r2SCAN gives a Ga atom (neighbours O at 1.85, 1.85, 1.93 and 1.96 Å; nearest metal In at 3.05 Å; 1.97 Å from the defect) at an O vacancy with one H 3.2 Å away (charge 0; as H on metal; the missing O was bonded to 1 In and 2 Ga; the metals nearest to the vacant site are In at 1.6 Å, Ga at 2.0 Å, Ga at 2.7 Å, Ga at 3.5 Å and In at 3.7 Å) in amorphous indium gallium oxide with an atomic In:Ga ratio of 1:1 (remark: not checked against measurements; a learned potential made the glass; this method's Ga and In couplings were 30 to 70% too small in two measured radicals; the isotropic part lacks core polarization; this form is never the stable one in HSE06) a Fermi contact term of the ⁶⁹Ga nucleus of 109 MHz, a principal value of A(⁶⁹Ga) with the smallest magnitude of 89.0 MHz, a ⁶⁹Ga hyperfine principal value (intermediate in magnitude) of 93.0 MHz and a largest-magnitude principal value of the ⁶⁹Ga hyperfine tensor of 144 MHz.